First-principles data

## hydroxylated m-ZrO2(-111) with 4.5 bridging OH/nm², reaction RuCpEt(CO)2 → Ru(C5H5)(CO)2* + Et* (RuCpEt(CO)2 = dicarbonyl(cyclopentadienyl)(ethyl)ruthenium), 1.33 nm² cell
r2SCAN+rVV10 results
r(Ru–O) for the bond formed, product structure: 2.08 Å
r(C–Zr) for the bond formed, product structure: 2.37 Å

## ScRu3C [Pm-3m]
RPBE results
remark: not checked against measurements
electron-phonon mass enhancement parameter λ: 0.325
λ_tr: 0.314
logarithmic average phonon frequency ω_log: 19.7 meV

## Cu [Fm-3m, no. 225], freestanding 3.1-nm-thick (111)-oriented thin film, 15 atomic layers, with 9 N atoms/nm² adsorbed in an ordered layer on the top face
DFT-r2SCAN results
remark: not checked against measurements; the adsorbed layer is unstable against desorbing as molecules
adsorption energy per N atom relative to ½ N2 (negative = bound, no ZPE): 1.91 eV

## bulk Si (Fd-3m) containing Ge_Si defects at a site fraction of 0.463% (2.3×10²⁰ cm⁻³), periodic array of neutral dopants, at the undoped r2SCAN lattice, no spin-orbit coupling
DFT-r2SCAN results
remark: not checked against measurements; the relaxation didn't fully converge
zone-folding-corrected conduction-band group velocity relative to the undoped band's, at the Fermi level that one electron per dopant would give: 1
spectral weight of the unfolded conduction band at the hypothetical E_F for n = N_dopant: 100 %
proportion of conduction-band wavefunction weight on Ge sites at E_F assuming one electron per dopant: 0.7 %
site-projected conduction-band weight (replaced atom, before doping, at the level reached with one electron per dopant): 0.5 %